Computed values

| crystal | symmetry | case | method | remark | CBM effective mass [m₀] | lab value |
|---|---|---|---|---|---|---|
| ordered Sn$_{0.25}$Si$_{0.75}$C | Cm | - | GFN1-xTB (tight binding) | doubtful | 0.63 | - |
| YAlN2 | P-6m2 | - | PBEsol+SOC | - | 0.16 | - |
| Mg2HgS2Se | Cm | - | DFT (LDA) | - | 0.18 | - |
| cubic AlN | F-43m | - | PW91 | - | 0.38 | - |
| fluorite CdF2 | Fm-3m | at 4 GPa | DFT-r2SCAN | - | 0.40 | CdF2 (Fm-3m) at ambient pressure: electron mass 0.4 m_e |
| Cs$_2$S$_3$ | Cmc2$_1$ | on the lattice of Cs2Se3 | DFT-r2SCAN | - | 0.75 | - |
| GaSe | - | two-dimensional (2D) nanosheet | r2SCAN+rVV10 | - | 0.17 | - |
| ordered In$_{0.25}$Al$_{0.75}$N | P3m1 | at 10 GPa | PBE+D3(BJ) | - | 0.34 | - |
| LiZnPSe4 | I-4 | - | DFT-PBEsol | - | 0.99 | - |
| MgGeN2 | P3m1 | - | DFT-PBE | doubtful: the gap is so narrow that the bands may be inverted | 0.12 | - |
| ordered Ge$_{0.2}$Si$_{0.8}$C | I-4 | on the lattice of SnSi4C5 | DFT-PBE | doubtful | 0.30 | - |
| InSe | - | sheet, +4.8% biaxial strain in its plane | DFT (LDA) | - | 0.16 | - |
| HfSiC$_2$ | R3m | - | DFT-r2SCAN | doubtful | 0.63 | - |
| As4SSe3I4 | Pm | - | DFT (LDA) | - | 0.22 | - |
| BaPbZr2O6 | Pmm2 | +3% uniaxial strain along [001] | rVV10 | - | 1.25 | - |
| ordered Mg$_{0.2}$Zn$_{0.8}$S | R3m | +1.5% biaxial strain in the (0001) plane | PBE+D3(BJ) | - | 0.18 | - |
| InScO3 | R32 | +2.25% shear strain between [1-100] and [0001] | DFT-PBEsol | - | 0.34 | - |
| Hf$_2$ZrTiO$_8$ | P2 | -0.8% uniaxial strain along [001] | DFT-PBEsol | - | 0.82 | - |
| GaAl3N4 | Pm | - | DFT-PBE | - | 0.27 | - |
| CsKSnCl$_6$ | F-43m | - | DFT-PBE | - | 0.61 | - |
| Ta$_2$O$_5$ | Cmmm | +1% biaxial strain in the (100) plane | DFT-PBE | doubtful | 0.43 | - |
| Lu$_2$ScInN$_4$ | I-4m2 | - | DFT-PBE | - | 0.27 | - |
| PbGeO$_2$ | Cm | - | DFT (LDA) | doubtful | 0.50 | - |
| Mg$_3$Al$_2$N$_4$ | C2/c | -1.2% uniaxial strain along [100] | DFT-PBE | - | 0.26 | - |